Calculated properties

Calculations on the neutral point defect As$_{Sb}$ (site 3 of 4) in InGa$_{4}$AsSb$_{4}$ (space group Cm, monoclinic) (30-atom supercell, elemental reference states) with MACE-MPA-0 (machine-learned potential) yield an E$_{f}$ of -0.2 eV.
With r²SCAN+SOC, we obtain for AuCu I an electronic density of states near the Fermi level (within about 0.4 eV) of 0.296 states/eV per atom.